rhombohedral FrK2Hg3Sb2 (R-3m) / r2SCAN / volume: 35.0 Å³ per atom
Al5PtPd2 (I4/mmm) / HSE06 / volume: 14.6 Å³ per atom
cubic trinickel silicide (Fm-3m), in the Fe3Si lattice / LDA / magnetic moment: 0.00 μB per atom
tungsten bronze K2LaNb5O15, (001) plane strained biaxially by -1.2% / HSE06 / computed smallest direct gap: 3.694 eV / hole mass (harmonic mean over directions): 2.075 m_e